DFT results

According to r²SCAN, Mn5Co2Al (Pmn21) has a maximum local magnetic moment of 3.52 μB, a μ_0M_s of 0.00 T and a magnitude of the spin polarization at the Fermi level of 0.00 %.
At the r²SCAN level, Sc10Ti13N27 (C2/m) shows a ΔE<sub>f</sub> of -1.9 eV per atom.
At the r²SCAN level, trigonal Na<sub>4</sub>MgTi<sub>4</sub>Te<sub>9</sub> (#156) shows a density ρ of 4.84 g/cm3, a signed distance to the hull of all other phases (positive above) of 22 meV atom⁻¹, a cohesive energy (E<sub>coh</sub>) of 3.48 eV per atom and a D(E<sub>F</sub>) of 0.26 per eV per atom.
According to r²SCAN, LaSc3Si3 (Cc) has a cell volume per atom of 21 Å^3/atom.
According to r2SCAN, at 300 K with vibrations, monoclinic BCN (#10) has a vibrationally corrected r²SCAN volume at room temperature of 5.89 Å^3/atom.
According to HSE, monoclinic LiBe<sub>4</sub>In<sub>4</sub>Al<sub>5</sub>Si<sub>6</sub>N<sub>20</sub> (#7) has a computed smallest valence-to-conduction band separation at the same k-point of 4.67 eV, a density ρ of 4.42 g/cm3 and a signed distance to the hull of all other phases (positive above) of 67 meV atom⁻¹.
According to r²SCAN, tetragonal Zr<sub>3</sub>Ge (#86) has a magnetization M of 0.0 μB per atom.
According to r²SCAN, orthorhombic ZrNbWN<sub>5</sub> (#59) has a magnetization M of 0.0 μB per atom.
According to r²SCAN, cubic distrontium germanide(111) (#225) has a surface energy σ of 0.4 J m⁻².
At the PBEsol+DMFT at 600 K with a fixed double counting level, Cu6Ni2Al3GeS12 (I-4) (double counting: fixed, bands: pbesol, kelvin: 600) shows a magnetic-ion PDOS normalized to the total DOS at the poorer DMFT gap edge (0 when the gap is absent or determined by a wide band) of 0.00 %.
According to r2SCAN+rVV10, cubic In<sub>2</sub>Ge<sub>2</sub>S<sub>3</sub> (#199) has a cell volume per atom of 28 Å^3/atom.
At the r²SCAN level, the (103) surface of WMn4SiB2 (I4/mcm) shows a surface energy σ of 2.2 J m⁻².